Simulation summary

- NaNd3GeS7 (P63), (10-10) surface, ending in half a plane of Na over S: r²SCAN (remark: 4f levels left out) calculated surface bandgap E$_g$ 2.36 eV
- BaAu$_2$SiSe$_4$(010) slab (I222), outermost layer 2 Se, subsurface BaAu$_2$Si: r²SCAN+rVV10 calculated surface bandgap E$_g$ 0.90 eV
- KNaGeO3 (Pna21), (110) surface, ending in Na over KO: r²SCAN calculated surface bandgap E$_g$ 3.63 eV
- CaAl$_2$Ge$_2$O$_8$(10-11) slab (P-3), outermost layer O, subsurface Al: r²SCAN calculated surface bandgap E$_g$ 3.67 eV
- Cu$_2$HgSiSeS$_3$(010) slab (Cm), outermost layer Cu, subsurface S: r²SCAN calculated surface bandgap E$_g$ 0.59 eV
- Tl2AlF5 (Cmcm), (010) surface, ending in half a plane of Tl over F: r²SCAN calculated surface bandgap E$_g$ 4.25 eV
- Sr$_3$Se$_2$S(10-10) slab (P-3m1), outermost layer Sr (out of SrSe), subsurface Se (out of SrSe) and SrS: r²SCAN+rVV10 calculated surface bandgap E$_g$ 1.70 eV
- barium tetrathiophosphate (Ba$_3$P$_2$S$_8$) (P-3m1), (0001)-oriented surface, outermost layer Ba, subsurface 3 S: r²SCAN+rVV10 calculated surface bandgap E$_g$ 2.28 eV